Simulation summary

rhombohedral CaNi [R-3m]; r2SCAN+rVV10; energy barrier for interlayer sliding: 1.30 meV/Å^2; interlayer sliding barrier (at the harder gap if there are two): 1.30 meV/Å^2
tetragonal W3P [I-42m]; r²SCAN; crystallographic density D_x: 16.63 g/cm³; ΔE vs. competing phases: 104 meV atom⁻¹; E_coh per atom: 6.93 eV/atom; density of states at the Fermi energy: 0.57 per eV per atom
orthorhombic Cu3Sn(010) slab [Cmcm]; BEEF-vdW, on RPBE's structures; BEEF-vdW adsorption energy of COOH: 0.09 eV; COOH adsorption energy minus HCOO adsorption energy using the BEEF-vdW functional: 1.12 eV; BEEF-vdW adsorption energy of HCOO: -1.03 eV
hexagonal Ni5Ge2 [P6_3cm], B_i; r²SCAN (remark: with the framework broken); binding energy E_b of one inserted B atom: -0.42 eV